Within HSE06 + spin-orbit coupling, positive charge carriers (holes) in HfP₂O₆F₂ [P3̄m1] is found to have a S at carrier concentration 1e+18 cm⁻³ and T = 900 K of 749 μV/K, a S at carrier concentration 1e+19 cm⁻³ and T = 900 K of 551 μV/K, a S at carrier concentration 1e+20 cm⁻³ and T = 900 K of 353 μV/K and a S at carrier concentration 1e+21 cm⁻³ and T = 900 K of 157 μV/K.
NaGdSe2 [R-3m] was studied in r2SCAN+rVV10, where its phonon cutoff frequency equals 217 1/cm, its highest longitudinal-optic mode frequency at the Brillouin zone centre equals 216 1/cm, its first moment of the normalized phonon density of states equals 130 1/cm, its Debye temperature θD from the average phonon frequency equals 249 K, its widest gap in the phonon density of states equals 0 1/cm and its E_ZPE equals 24.2 meV per atom.
red lead [Pbam] was studied in r2SCAN, where its Pb a-axis RMS displacement at 298 K equals 0.139 Å, its rms displacement of Pb along the b axis at 298 K equals 0.088 Å, its rms thermal displacement of Pb atoms parallel to c at 298 K equals 0.090 Å, its O a-axis RMS displacement at 298 K equals 0.110 Å, its rms displacement of O along the b axis at 298 K equals 0.099 Å and its rms thermal displacement of O atoms parallel to c at 298 K equals 0.096 Å.
Sr5CaO6 [C2/m] was studied in r2SCAN, where its frequency of the most intense Raman mode equals 358 1/cm, its percentage share of the strongest Raman line in the spectrum's area equals 23, its differential Raman cross section per unit volume of the strongest line equals 0.67 ×10⁻⁹ per cm per sr, its total Raman scattering efficiency equals 2.9 ×10⁻⁹ per cm per sr and its mean ε∞ equals 3.52.
Conduction electrons in CuHg₂AlS₄ [I4̄] was studied in HSE06 + spin-orbit coupling, where its maximum S²σ/τ at 300 K equals 1.6 ×10¹⁰ W/(m K² s), its maximum S²σ/τ at 600 K equals 4.4 ×10¹⁰ W/(m K² s) and its maximum S²σ/τ at 900 K equals 7.8 ×10¹⁰ W/(m K² s).
YScO3 [Ibca] was studied in r2SCAN, where its S11 at 0 K equals 6.17 1/TPa, its S22 at 0 K equals 5.87 1/TPa, its S33 at 0 K equals 5.61 1/TPa, its S12 at 0 K equals -2.04 1/TPa, its S13 at 0 K equals -1.83 1/TPa and its S23 at 0 K equals -1.78 1/TPa.
Within r2SCAN, Na₂Gd₂MgSi₄O₁₂F₂ [P2₁/c] is found to have a Na a-axis RMS displacement at 298 K of 0.138 Å, an rms displacement of Na along the b axis at 298 K of 0.144 Å, an rms thermal displacement of Na atoms parallel to c at 298 K of 0.138 Å, a Gd a-axis RMS displacement at 298 K of 0.070 Å, an rms displacement of Gd along the b axis at 298 K of 0.067 Å and an rms thermal displacement of Gd atoms parallel to c at 298 K of 0.070 Å.
CaZnNiF₆ [P4₂nm] (at 300 K) was studied in r2SCAN+U, where its intragrain lattice thermal conductivity along a for a grain size of 100 nm equals 3.2 W/m·K, its single-grain lattice thermal conductivity κl (b axis, 100 nm grain) equals 3.2 W/m·K and its lattice thermal conductivity κL of an individual 100 nm crystallite along the c axis equals 3.9 W/m·K.
barium zinc tungstate [Fm3̄m] (at 300 K) was studied in r2SCAN, where its phonon frequency below which 50% of the heat is carried for a grain size of 100 nm equals 100 1/cm and its phonon frequency below which 90% of the heat is carried for a grain size of 100 nm equals 383 1/cm.
ScInO₃ [P6₃/mmc] (at 300 K) was studied in r2SCAN, where its phonon thermal conductivity along the a axis equals 14 W/m·K, its κL along b equals 14 W/m·K and its phonon thermal conductivity parallel to c equals 11 W/m·K.
Within r2SCAN, Sr₂InRuO₆ [P2₁/c] is found to have an rms vibrational amplitude of strontium along a single axis at T = 298 K of 0.085 Å, an rms vibrational amplitude of indium along a single axis at T = 298 K of 0.061 Å, an rms vibrational amplitude of ruthenium along a single axis at T = 298 K of 0.054 Å and an rms vibrational amplitude of oxygen along a single axis at T = 298 K of 0.091 Å.
Within r2SCAN, Pr₂MgNi₂ [P4/mbm] is found to have a mean on-site interatomic force constant (IFC) for Pr of 79 N/m, a mean on-site interatomic force constant (IFC) for Mg of 54 N/m and a mean on-site interatomic force constant (IFC) for Ni of 43 N/m.